V2Fe3S4 [Cm]
functional: GGA-PBEsol
net magnetic moment μ: 0.4 μB per atom